Simulation summary

InPd<sub>7</sub>Te<sub>2</sub> [No. 139] | r²SCAN | bare conduction-electron plasma energy E<sub>p</sub> 3.38 eV | plasmonic figure of merit −ε′/ε″ at 633 nm 0.63 | fraction of incident sunlight absorbed by an opaque specimen 37 % | luminous transmittance T<sub>lum</sub> for a 10 nm thin film 29 % | hyperbolic bandwidth 0.00 eV | mean interband ε″ (800–2500 nm) 48
CdCoNa<sub>2</sub>O<sub>4</sub> [No. 82] | r²SCAN+U | electron eff. mass (ab plane) 15 m_0 | m<sub>e</sub>*[001] 18 m_0
Ca2Au4ZnGe3 [P-4m2] | r²SCAN | hyperbolic bandwidth 0.00 eV | mean interband ε″ (800–2500 nm) 31
Ba<sub>2</sub>MnTe<sub>3</sub> [No. 62] | r²SCAN+rVV10 | mean Bader effective charge Q<sub>B</sub> of Ba 1.41 e | mean Bader effective charge Q<sub>B</sub> of Mn 0.90 e | mean Bader effective charge Q<sub>B</sub> of Te -1.24 e
GeLa<sub>2</sub>Rh<sub>3</sub>Si<sub>4</sub> [No. 115] | r²SCAN | nearest-neighbour Rh–Si distance 2.39 Å | nearest-neighbour Ge–Si distance 2.54 Å | nearest-neighbour La–Si distance 3.22 Å
BaCaP<sub>2</sub>Pd<sub>2</sub> [No. 164] | r²SCAN | formation energy per atom -1.1 eV/atom
Er<sub>3</sub>NiSi<sub>3</sub> [No. 12] | r²SCAN | mean Er Bader volume 16.3 Å3 | mean Ni Bader volume 15.9 Å3 | mean Si Bader volume 22.6 Å3
BaAs2 [P21/c] | HSE | calculated E<sub>gap</sub> 0.9 eV